DFT results

When a Cl atom (bonded to Hf; accepting an H bond from O; one of 4 alike) of intact adsorbed HfCl4 on α-cristobalite SiO2 (101) with a trimethylsiloxy grafting density of 2.4 nm⁻² and a surface OH density of 2.4 nm⁻² (coverage 0.61 per nm²) is calculated with HSE06 ΔSCF on r2SCAN+rVV10 geometries (remark: its lab check passed, but had no case like this; one of several forms of this termination), the core-level Cl 2p3/2 binding energy (from the vacuum level of the adsorbate-free surface, calibrated to one measured line) is 204.11 eV.
When a Cl atom (bonded to Zr, and to Al of the surface) of intact adsorbed ZrCl4 on amorphous Al2O3 with a surface fluorine density of 7.2 nm⁻² (coverage 0.90 per nm²) is calculated with r2SCAN ΔSCF on r2SCAN+rVV10 geometries (remark: its lab check passed, but had no case like this; one small patch, and a learned potential made the glass; the surface is metastable, as it has a lower form; a bond of the surface opens), the core-level Cl 2p3/2 binding energy (from the vacuum level of the adsorbate-free surface, calibrated to one measured line) is 205.57 eV.
We ran RPBE ΔSCF on r2SCAN+rVV10 geometries on a Cl atom (bonded to 3 Ru of the surface) of reacted SiCl2 (split into ClSi (on Ru) and Cl (on Ru)) on bare Ru(0001) (coverage 0.99 per nm²) (remark: its lab check passed, but had no case like this; other products may be lower) and found that its core-level Cl 2p3/2 binding energy (from the Fermi level, calibrated to one measured line) is 198.87 eV.